DFT results

monoclinic Sr₂Hf₃O₈ (space group C2/m), P substitutional on O (site 2 of 3), 1 out of 16 by HSE06 → a 12.24 Å, length of lattice vector b 6.630 Å, c 5.473 Å, mean dopant–neighbour distance over the 2 closest atoms 2.595 Å, change in average atomic volume 3.526 %
YPd2ZnGa2 (space group P-3m1) by rev-vdW-DF2 → D(E) averaged from about 0.2 eV below to about 0.2 eV above EF 0.437 states/eV per atom